First-principles data

Q: What does PET-MAD-S 1.6 (machine-learned potential) give for Y₂AuCuSb₄ [P-4m2, No. 115]?
A: The lowest Γ-point phonon frequency excluding acoustic modes (imaginary reported as negative) is 22.14 cm-1.

Task: estimate the PBE result for GeSiO₄ [P-3m1, No. 164] (at 2 GPa).
Answer: lattice parameter a 5.409 Å, cell length c 8.947 Å, mass density 2.413 g/cm3, avg. NN distance rNN 1.652 Å, distance from silicon to the closest atom in its first coordination shell 1.611 Å and longest Si–neighbour distance in the first coordination sphere 1.636 Å